The etch step (*Si)2GeCl2 + Cl2(g) → (*Si)GeCl3 + *SiCl (Cl2 breaking the Ge-Si back bond; once the site has reacted with 1 Cl2; Ge in place of the reacting Si atom) on Si(100) 2×1 with both atoms of every dimer bearing one Cl (surface unit cell of 1.18 nm²) was studied in r2SCAN+rVV10 (remark: this method missed its lab check on barriers; a lower path may exist; includes the strain of a crowded layer), where its activation barrier (from the adsorbed state) equals 0.56 eV, its transition-state energy (relative to the separated reactants) equals 0.37 eV, its reverse barrier equals 2.76 eV and its overall barrier (largest rise from any state to a later one) equals 0.56 eV.
The reaction O-H* + Si(nPr)Cl3 → O-Si(nPr)Cl2* + HCl (Si(nPr)Cl3 = trichloro(propyl)silane) on a-SiO2 with an OH site density of 4.1 sites/nm² (1.45 nm² surface unit cell) was studied in HSE06-D3(BJ)//r2SCAN+rVV10 (remark: r2SCAN+rVV10 missed its lab check on barriers; one patch of a glass that a learned potential made; the slab has a lower form), where its activation barrier (from the adsorbed state) equals 1.38 eV and its transition-state energy (relative to the separated reactants) equals 0.39 eV.